Within r²SCAN+rVV10, an m-HfO$_2$ (011) slab in vacuum (P21/c, 8 cation layers) (peroxide-type oxygen adsorption on both sides, 3 O per side per 37 Å² cell) (remark: not checked against measurements) is found to have a surface stress f$_⊥$ (perpendicular to the 5.09 Å cell edge, positive for tension) of 0.23 N/m.